Simulation summary

reaction RuCp2(g) + 15/2 O3(g) → Ru(s) + 10 CO2(g) + 5/2 H2(g) + 5/2 H2O(g) | optB88-vdW//rev-vdW-DF2 (remark: this method missed its lab check, putting depositions too far uphill) | reaction energy from total electronic energies: -57.13 eV | ΔG at 200 °C with each gas at 1 bar: -61.31 eV | ΔG at 300 °C with each gas at 1 bar: -62.18 eV | ΔG at 400 °C with each gas at 1 bar: -63.04 eV
N-terminated ε-TaN(10-11) slab with O in a subsurface interstitial position, adsorbate density 9.5 O nm⁻² (8/cell), lowest-energy subsurface position of the weakest-bound atom for depths down to 2.15 Å, remaining adsorbates on the surface | RPBE on rescaled rev-vdW-DF2 geometries (remark: the same calculation in rev-vdW-DF2 missed its lab check on pure metals; the layer reconstructs the surface, and other reconstructions may be lower; a whole plane shifted sideways, so it may depend on the slab's size; reference state: metastable, as a structure with a displaced host atom lies lower) | energy with respect to surface-adsorbed O: 0.54 eV
reaction TiF4* → TiF3* + F* on Al-terminated Al3Ti(110) precovered with 3.6 CH3CH(CH2)CH3 per nm², surface cell area 1.4 nm² | rev-vdW-DF2 (remark: the saddle has no imaginary mode on a rigid slab; the layer rearranges into a higher form than its reference, and a lower one may exist) | r(Ti···F) of the scissile bond in the transition structure: 2.87 Å | net Bader charge of the adsorbate at the transition state: -2.24 e | zero-point energy contribution to the forward activation barrier: -0.02 eV
single Cu adatom on Al(111) with Ru in a quarter of its top layer | transition-state theory on RPBE with r²SCAN+rVV10's prefactor (remark: not checked against measurements; a lower site was missed; a lower site may have been missed; the adatom is metastable, as it's lower once it enters or rearranges the surface; the adatom is partly embedded, or the surface buckles under it; the added element's arrangement is assumed) | hopping rate per path in the easiest direction at 25 °C: 1.3e+09 s⁻¹ | hopping rate per path in the easiest direction at 100 °C: 6.7e+09 s⁻¹ | hopping rate per path in the easiest direction at 250 °C: 4.4e+10 s⁻¹ | hopping rate per path in the easiest direction at 400 °C: 1.3e+11 s⁻¹
initially bare (100)-oriented MgO after a surface uptake of 8.5 × 10¹⁴ HBr/cm², reaction HBr(g) → HBr(surface, split or whole), 1.41 nm² surface cell | rev-vdW-DF2//r²SCAN+rVV10 (remark: not checked against measurements; a rebuilt layer, which a real surface needn't reach) | average reaction energy from 5.7 per nm² to this coverage: -1.21 eV
reaction AlH3(N(CH3)3)* → AlH2(N(CH3)3)* + H* on Ir(111) precovered with 2.5 Me-amd per nm², 1.61 nm² cell, Me-amd: N,N'-dimethylacetamidinate | r²SCAN+rVV10//rev-vdW-DF2 (remark: the same calculation in rev-vdW-DF2 missed its lab check on clean surfaces' barriers) | transition-state energy relative to the gas-phase reactant: -3.91 eV
silicon(IV) oxide (P4_12_12), low cristobalite, [001] uniaxial tensile loading, transverse and shear stresses relaxed | HSE06 on r²SCAN geometries (remark: the same calculation in r2SCAN missed its lab check; in r2SCAN an instability sets in before the peak) | ideal strength in tension, estimated at the strain where the r2SCAN stress peaks: 63.3 GPa
6-layer stack of BN in Ab Bc Ca Bc Ca Ab stacking, stacking listed bottom to top, anions in uppercase | HSE06 on r²SCAN+rVV10 geometries (remark: not checked against measurements) | average electrostatic potential at the atoms of layer 2 relative to those of layer 1 (layers numbered from the bottom): 134.7 mV | average electrostatic potential at the atoms of layer 3 relative to those of layer 2 (layers numbered from the bottom): 115.6 mV | average electrostatic potential at the atoms of layer 4 relative to those of layer 3 (layers numbered from the bottom): -111.5 mV | average electrostatic potential at the atoms of layer 5 relative to those of layer 4 (layers numbered from the bottom): 113.2 mV | average electrostatic potential at the atoms of layer 6 relative to those of layer 5 (layers numbered from the bottom): 90.3 mV
amorphous form of InGaZnO4, O atom (bonded to 2 In and 1 Zn; 3.57 Å from the defect) at interstitial H (charge +1; as a hydroxyl; nearest metals In at 2.5 Å, Zn at 2.5 Å, Zn at 2.5 Å, Ga at 2.8 Å and Zn at 3.1 Å) | HSE06 on r²SCAN geometries (remark: such values missed their lab check; a learned potential made the glass) | oxygen-17 quadrupolar coupling C_Q: 4.89 MHz
gaseous AlMe2(NC4H8), name: dimethyl(pyrrolidino)aluminium | binary-encounter-Bethe (BEB) theory on G0W0 levels//ωB97X-D3(BJ) (remark: not checked against measurements) | σ_ion (total, electron impact, 70 eV): 23.4 Å² | σ_ion (total, electron impact, 100 eV): 22.5 Å² | σ_ion (total, electron impact, 200 eV): 17.5 Å² | σ_ion (total, electron impact, 500 eV): 10.1 Å² | σ_ion (total, electron impact, 1000 eV): 6.08 Å²
OH-terminated m-ZrO2(-111) (4.5 bridging OH nm⁻²), C atom (bonded to H, N and C) of intact adsorbed pyrrole, coverage = 0.75/nm2 | r²SCAN ΔSCF on r²SCAN+rVV10 geometries (remark: its lab check passed, but had no case like this) | C 1s core-level binding energy (CLBE, from the surface's pre-adsorption vacuum level, aligned to one measured peak): 290.00 eV
germanium, substitutional P atom paired with a substitutional B atom, at the measured lattice, charge 0, C3v symmetry, atom: the defect's P, with 1 B and 3 Ge as neighbours | DFT-r2SCAN | largest principal self-force constant with all other atoms frozen: 10.7 eV/Å² | on-site force constant along the intermediate principal axis (all other atoms fixed): 10.7 eV/Å² | on-site force constant along the softest direction (all other atoms fixed): 10.5 eV/Å²
cubic yttrium sesquioxide, native O interstitial, total magnetic moment 1 μB for q = +1 and 0 μB for q = 0 | HISS (remark: this method missed its lab check) | charge-state transition level (+/0) referenced to the VBM: 1.26 eV | charge-state transition level (+/0) under the CBM: 5.16 eV
amorphous In-Zn mixed oxide with a molar In-to-Zn ratio of 1:5, O atom (neighbours Zn at 1.91 Å (which has 4 O), Zn at 1.96 Å (3 O), Zn at 2.03 Å (4 O), In at 2.16 Å (5 O); 2.51 Å from the defect) at an O vacancy (charge 0; the missing O was bonded to 1 In and 3 Zn; nearest metals Zn at 1.7 Å, Zn at 1.7 Å, Zn at 1.7 Å, In at 2.5 Å and In at 3.4 Å) | DFT-r2SCAN (remark: such values missed their lab check; a learned potential made the glass) | oxygen-17 quadrupolar coupling C_Q: 2.01 MHz | asymmetry parameter η of the electric field gradient tensor: 0.89
CCCHCO adsorbed on Rh(100) | optB88-vdW//rev-vdW-DF2 (remark: the same calculation in rev-vdW-DF2 missed its lab check) | reaction energy to form it from the gases CH4, H2O and H2: 4.87 eV
amorphous In-Ga oxide (In:Ga = 2:1), In atom (neighbours O at 2.04, 2.06, 2.09, 2.17 and 2.54 Å; nearest metal Ga at 3.10 Å; 2.18 Å from the defect) at an O vacancy (charge +2; the missing O was bonded to 4 In; nearest metals In at 2.1 Å, In at 2.2 Å, In at 2.4 Å, In at 2.7 Å and In at 3.2 Å) | LAK on r²SCAN geometries (remark: such values missed their lab check, which had only other elements; a learned potential made the glass; the sign means little, as η is near 1) | quadrupole coupling constant C_Q of ¹¹⁵In: 264 MHz | asymmetry parameter η of the electric field gradient tensor: 0.90
amorphous In-Ga mixed oxide with a molar In-to-Ga ratio of 1:1, Ga atom (neighbours O at 1.80, 1.83, 1.84 and 2.00 Å; nearest metal Ga at 2.77 Å; 2.45 Å from the defect) at an O vacancy (charge +2; the missing O was bonded to 1 In and 2 Ga; nearest metals In at 2.2 Å, Ga at 2.4 Å, Ga at 2.8 Å, In at 2.9 Å and In at 3.4 Å) | HSE06 on r²SCAN geometries (remark: such values missed their lab check; a learned potential made the glass; includes a lasting rearrangement of the glass) | gallium-71 quadrupolar coupling C_Q: 36.6 MHz | asymmetry parameter η of the electric field gradient tensor: 0.19
amorphous 2:1:3 indium-gallium-zinc oxide, Ga atom (bonded to 5 O; 3.07 Å from the defect) at interstitial H (charge +1; as a hydroxyl; nearest metals Zn at 2.6 Å, Ga at 2.8 Å, In at 2.8 Å, In at 2.8 Å and Ga at 2.9 Å) | DFT-r2SCAN (remark: such values missed their lab check; a learned potential made the glass; includes a lasting rearrangement of the glass) | gallium-71 quadrupolar coupling C_Q: -4.0 MHz | asymmetry parameter η of the electric field gradient tensor: 0.40
acetic acid adsorbed on zinc-blende ZnS(110), with one H2S for each top Zn, a third of them split into SH and H, coverage 0.82 per nm², intact | RPBE-D3//r²SCAN+rVV10 (remark: not checked against measurements) | ΔE_ads (negative means binding): -0.56 eV
interstitial B atom diffusing along the (101) twin boundary of C54-structure TiSi2, axes ordered a < b < c | DFT-r2SCAN (remark: not checked against measurements) | migration energy along [010]: 1.97 eV | migration energy along [-101]: 1.83 eV | lowest-direction migration energy relative to bulk: 0.12 eV | migration barrier in the easiest direction minus the bulk's, plus the segregation energy: 0.34 eV
Sb on Si's site with added H near the interface of nitrided SiO2 on the polar faces of 4H-SiC, 3.1 Å into 4H-SiC from interface 1, Si face (0001) of 4H-SiC against nitrided SiO2 | DFT-HSE06 (remark: one site in one model; shallow levels aren't counted; its depth differs with its charge) | q(EF = E_VBM), 4H-SiC: 2 e | equilibrium charge state at EF = EC in 4H-SiC: 0.00 e
amorphous 10:1:1 indium-gallium-zinc oxide, O atom (bonded to 3 In and 1 Zn; 2.81 Å from the defect) at an O vacancy holding two H (charge +2; as one H on metal and a hydroxyl; the missing O was bonded to 3 In and 1 Ga; nearest metals Ga at 1.8 Å, In at 2.2 Å, In at 2.5 Å, In at 2.8 Å and In at 3.6 Å) | HSE06 on r²SCAN geometries (remark: such values missed their lab check; a learned potential made the glass; includes a lasting rearrangement of the glass; the sign means little, as η is near 1) | oxygen-17 quadrupolar coupling C_Q: -1.25 MHz
interstitial hydrogen in amorphous indium yttrium oxide (In:Y = 5:1), averaged over sites | HISS (remark: a learned potential made the glass; leaves out levels buried in the valence band, so may be too shallow) | position of the filled H Kohn–Sham state relative to the CBM at charge -1: -2.68 eV
a free-standing (011) film of 8 cation layers cut from monoclinic (P21/c) Hf0.5Zr0.5O2, Hf and Zr in alternate planes, with 1 × (O added as a peroxide) on each face per 38 Å² cell | HSE06 on r²SCAN+rVV10 geometries (remark: not checked against measurements) | γ_surf (mean of both faces, relative to the crystal and free O2 at 0 K): 1.64 J/m² | excess energy over the bulk monoclinic (P21/c) polymorph and free O2 molecules at 0 K: 480.7 meV per cation | adsorption energy per O atom as peroxide, relative to the bare film and O2 (negative if favorable): 0.222 eV | absolute vacuum-level difference between the two surfaces: 0.17 eV | ionisation potential shift relative to the clean slab (measured from the bulk valence band maximum, averaged over the two faces): 1.31 eV
amorphous In-Ga-Zn oxide (In:Ga:Zn = 2:3:1), In atom (neighbours O at 2.10, 2.13, 2.13 and 2.16 Å; H at 1.89 Å; nearest metal In at 3.25 Å; 1.89 Å from the defect) at an O vacancy holding one H (charge -1; as H on metal; the missing O was bonded to 3 In; nearest metals In at 1.8 Å, In at 2.3 Å, In at 2.5 Å, Zn at 2.9 Å and Ga at 3.0 Å) | DFT-r2SCAN (remark: such values missed their lab check, which had only other elements; a learned potential made the glass; metals trap two of the electrons, and in HSE06 such forms are almost never as stable as charge +1) | quadrupole coupling constant C_Q of ¹¹⁵In: 192 MHz | asymmetry parameter η of the electric field gradient tensor: 0.47
amorphous In-Ga-Zn oxide (In:Ga:Zn = 5:1:6), O atom (bonded to 1 In and 3 Zn; 3.03 Å from the defect) at an O vacancy holding two H (charge 0; as two H on metals; the missing O was bonded to 4 Zn; nearest metals Zn at 1.9 Å, Zn at 1.9 Å, Zn at 1.9 Å, Zn at 2.2 Å and Ga at 3.5 Å) | LAK on r²SCAN geometries (remark: such values missed their lab check; a learned potential made the glass) | oxygen-17 quadrupolar coupling C_Q: 1.71 MHz
amorphous Ga-Zn mixed oxide with a molar Ga-to-Zn ratio of 2:1, Ga atom (bonded to 4 O; 2.76 Å from the defect) at an O vacancy holding one H (charge +1; as H on metal; the missing O was bonded to 3 Ga; nearest metals Ga at 1.8 Å, Ga at 1.9 Å, Ga at 2.8 Å, Ga at 3.5 Å and Ga at 3.7 Å) | HSE06 on r²SCAN geometries (remark: such values missed their lab check; a learned potential made the glass; includes a lasting rearrangement of the glass) | gallium-71 quadrupolar coupling C_Q: 15.1 MHz
bixbyite In2O3 exposing an adsorbate-free (111) plane, F atom (bonded to 2 In of the surface) of reacted HF (split into F (on In) and H (on O)), coverage = 0.56/nm2 | r²SCAN+rVV10 (remark: other products may be lower) | closest F–In contact distance to the surface: 2.22 Å | distance from F to the farthest surface In atom bonded to it: 2.29 Å | height above the topmost non-hydrogen atom of the adsorbate-free surface: 0.3 Å
single V atom on free-standing monolayer 1H-MoSe2 with a single Mo vacancy | r²SCAN+rVV10 (remark: this method missed its lab check) | E_ads at the most favorable site, referenced to the isolated atom, positive for binding: 10.87 eV | energy at the top of the pass-through barrier, relative to the atom far from the sheet: -5.11 eV | lowest-energy-site energy with respect to bulk vanadium: -5.96 eV | transition-state energy for passing through the sheet, relative to bulk V: -0.20 eV | most favorable site energy, adatom on the perfect sheet as reference: -8.90 eV | energy relative to an adatom on the pristine sheet at the transition state for passing through: -3.13 eV
Ni(iPr-amd)2 adsorbed on Ni/Si-terminated NiSi(111) precovered with 3.9 I per nm², 1.54 nm² cell, iPr-amd: N,N'-diisopropylacetamidinate | rev-vdW-DF2 | net Bader charge of the adsorbate: 0.27 e | adsorption-induced work function shift Δφ: -0.91 eV | wavenumber of the stiffest harmonic adsorbate mode: 3081 1/cm
GaSb (F-43m), Mg on Ga's site at the Ga core of the 30° Shockley partial, Burgers vector 1/6⟨112⟩, line along ⟨110⟩, glide plane (111), core structure: glide set, with its core atoms paired along the line, one defect per 17.3 Å of line | DFT-r2SCAN (remark: this method missed its lab check in Si; includes the potential of a charged line, which depends on the cell) | defect–dislocation binding energy at EF = EV + 0.09 eV, positive for attraction: 0.22 eV | defect–dislocation binding energy at EF = EV + 0.36 eV, positive for attraction: 0.22 eV
amorphous In-Ga-Zn oxide (In:Ga:Zn = 3:1:1), O atom (bonded to 3 In and 1 Zn at 1.89 to 2.25 Å), defect-free, quenched sample 5 | HSE06 on r²SCAN geometries (remark: such values missed their lab check; a learned potential made the glass) | oxygen-17 quadrupolar coupling C_Q: 1.69 MHz